formula; theory; remark; result
K₀.₅Ag₀.₅TaO₃/KNbO₃ heterojunction on a (001) SrTiO₃ substrate; a dielectric-dependent hybrid with spin–orbit coupling; -; "valence band step from the second layer to the first layer 0.282 eV; theoretical bandgap of the first layer 3.496 eV; theoretical bandgap of the second layer 2.983 eV"
VS₂–1L-MoSi₂N₄ interface; r2SCAN+rVV10 with HSE06 band edges; this method failed a lab check: a barrier's change between two contacts, against spectra; "n-type SBH 1.915 eV; p-type SBH 0.462 eV"
Hf2Au on ZnS(001); DFT-r2SCAN; -; areal energy density of the interface -0.17 J/m²
MnIr (112) deposited on Au (111); r2SCAN+rVV10; -; "interface separation energy 3.12 J/m²; d_min (film–substrate) 2.65 angstrom; work function of the film minus that of the substrate -0.85 eV"
Sb₂S₃ (100)/MgGeP₂ (001) junction; r2SCAN+rVV10 with HSE06 band edges; -; "valence band step from the substrate to the film -0.24 eV; conduction band step from the substrate to the film -0.54 eV"
crystalline NbC deposited on a-HfO₂, with 4.5 interfacial O atoms per nm²; DFT-r2SCAN; a learned potential made the glass; work function of the separated electrode 5.105 eV
P212121 BaGeO3(001) on P-4m2 AlInAs2(001) [zincblende (100)]; r2SCAN+rVV10 with HSE06 band edges; -; "valence band step from the substrate to the film -3.52 eV; conduction band step from the substrate to the film 0.59 eV"
AgCuS (100)/TlErS₂ (0001) junction; r2SCAN+rVV10 with HSE06 band edges; 4f levels left out; "valence band step from the substrate to the film -0.13 eV; conduction band step from the substrate to the film -0.82 eV"
LaYO₃ (100) deposited on RbMnF₃ (110); r2SCAN+rVV10; -; "interface separation energy 1.86 J/m²; d_min (film–substrate) 2.03 angstrom; dipole-induced potential shift at the interface -0.68 eV"
LiNbO₃ (112̄0) deposited on Ni (100); r2SCAN+rVV10; this method missed its lab check; high-frequency relative permittivity ε_∞ of the film normal to the interface 5.06
BaF₂ (111) deposited on Cu (111); r2SCAN+rVV10; this method missed its lab check; "out-of-plane static dielectric constant of the film material (bulk value) 7.33; electronic contribution to the film material's bulk dielectric constant along the normal 2.30"
In0.8125Al0.1875P/In0.6875Ga0.3125P on InP(001); HSE06 with spin–orbit coupling; -; "conduction band step from the first layer to the second layer -0.171 eV; valence band step from the second layer to the first layer -0.175 eV; theoretical bandgap of the first layer 1.676 eV; theoretical bandgap of the second layer 1.329 eV"
Ti (0001)/Sc₂O₃ (110) stack; r2SCAN+rVV10; this method failed a lab check: a work of adhesion's change between two substrates; "work of interfacial separation per unit area 2.07 J/m²; work of adhesion (lesser of the work of separation and twice the metal surface energy) 2.07 J/m²; Young–Dupré contact angle 98 deg"
Co (101̄0)–1L-Bi₂Se₃ interface; r2SCAN+rVV10 with HSE06 band edges; "the sheet didn't stay whole; this method failed a lab check: a barrier's change between two contacts, against spectra"; p-type SBH 1.448 eV
I41/a SrWO4(001) on Pnma GeSe(001); r2SCAN+rVV10; -; "interface separation energy 0.27 J/m²; d_min (film–substrate) 2.90 angstrom; dipole-induced potential shift at the interface 0.12 eV"
P-43m Cu3TaTe4(110) on Pm-3m CsCl(110); r2SCAN+rVV10 with HSE06 band edges; -; "valence band step from the substrate to the film 2.83 eV; conduction band step from the substrate to the film -2.12 eV"